DFT results

Compound & Space group & System & Functional & Result \\
\hline
ZrTaC2 & P4/mmm & +0.8% biaxial strain in the (001) plane & PBE & density of states N(E) averaged over approximately E$_{F}$ ± 0.2 eV 0.290 states/eV per atom; mean Fermi speed 7.465 10⁵ m/s; E(ε) − E(0) 2.835 meV/atom; average in-plane stress (tensile positive) 4.955 GPa \\
InB5Al2N8 & I-4m2 & - & PET-OMat-S (machine-learned potential) & bulk elastic modulus 242 GPa \\